## orthorhombic Ca₂SnS₄ [Pbam]
r2SCAN+rVV10 results
theoretical energy gap: 1.1 eV
experimental value: Ca2SnS4 (orthorhombic): band gap = 2.32 eV

## KCa8Cu7F32 [Cmmm]
r2SCAN+U results
formation energy: -3.1 eV per atom

## cubic CdTe [I4̄3d]
DD-RSH-CAM with spin-orbit coupling results
theoretical DD-RSH-CAM direct–fundamental gap difference Eg,dir − Eg: 0.00 eV

## TmMg₂ Laves phase
r2SCAN results
remark: 4f moments left out
magnetic moment per atom: 0.0 μ_B/atom

## orthorhombic VO(AsO₄) [Pnma]
derived from HSE06, and from the study of self-trapping (r2SCAN+rVV10, with the carrier's self-interaction removed), with any spin-orbit correction results
theoretical electron polaron level relative to the valence band maximum, with any spin-orbit correction to Eg: 2.45 eV

## orthorhombic ScNiC₂ [Amm2]
r2SCAN results
magnetic moment per atom: 0.0 μ_B/atom

## tetragonal BaCo₂Ge₂ [I4/mmm]
r2SCAN results
maximum on-site magnetic moment: 1.30 Bohr magnetons
volume magnetization μ0M: 0.00 T
Fermi-level spin polarization magnitude: 0.00 %
energy by which FM order is favored over the best competing order: -26 meV per magnetic atom

## Li2YAu4 [I4/mmm]
r2SCAN results
average volume per atom: 18 A^3/atom

## chalcopyrite InGaAs₂(110)
r2SCAN results
ionisation energy: 5.1 eV

## Co5ZnGeSi [Pmmn]
r2SCAN results
magnetic moment per atom: 0.7 μ_B/atom

## rhombohedral Mg₃MoO₆(101̄4) [R3]
r2SCAN results
remark: may be polar
surface formation energy: 1.2 J/m2

## Hf3WMo(PO4)6 [R3]
r2SCANh results
theoretical energy gap: 2.9 eV